H at an interstitial site in amorphous In-Ge oxide (In:Ge = 5:1 at. ratio), charge state -1, H forms a hydroxyl on an O with two In neighbours (2.07, 2.13 Å), nearest other O 1.47 Å from H by r²SCAN (remark: a learned potential made the glass; this method's wavenumbers just missed their lab check) => O-H stretching frequency in the harmonic approximation 2603 cm^-1, bond length d(O-H) 1.021 Å, Bader charge on H 0.63 e
H interstitial in amorphous In-Si-Zn-O (In:Si:Zn = 3:1:2), in charge state +1, bonded as H–O(Zn)2(In) with O–Zn 1.95, 2.02 Å and O–In 2.30 Å, next O 1.58 Å from H by r²SCAN (remark: a learned potential made the glass; this method's wavenumbers just missed their lab check) => O-H stretching frequency in the harmonic approximation 2577 cm^-1, bond length d(O-H) 1.027 Å, Bader charge on H 0.63 e
interstitial H in amorphous In-Sn oxide (In:Sn = 5:1), charge +1, as a hydroxyl whose O is bonded to In at 2.11 Å, In at 2.35 Å, In at 2.43 Å, with the next O 1.76 Å from H by r²SCAN (remark: a learned potential made the glass; this method's wavenumbers just missed their lab check) => O-H stretching frequency in the harmonic approximation 3158 cm^-1, bond length d(O-H) 0.993 Å, Bader charge on H 0.60 e